Simulation summary

crystal  theory  remark  result
Σ25 (430)[001] symmetric tilt grain boundary in diamond-cubic C  r2SCAN  -  shortest C-C distance 1.46 Å
the (30-34) twin boundary in WC-type WC  r2SCAN  a lower structure may exist  shortest C-C distance 2.60 Å; shortest C-W distance 2.06 Å; shortest W-W distance 2.63 Å
the Σ19 (331)[1-10] symmetric tilt grain boundary in rock-salt TiC  r2SCAN  -  shortest C-C distance 1.35 Å; shortest C-Ti distance 2.02 Å; shortest Ti-Ti distance 2.80 Å